Computed values

PBE0-D3(BJ) predicts that the gas-phase reaction Li(dmp) → Li + dmp (dmp: 3-dimethylaminopropyl) has a Li-C distance to the leaving ligand in the reactant of 1.990 Å, a Li-N distance to the leaving ligand in the reactant of 2.013 Å, a total Wiberg-Mayer bond order to the leaving ligand of 0.45, a Bader charge on the leaving ligand in the reactant of -0.88 e and an electronic dissociation energy to unrelaxed fragments of 278 kJ/mol.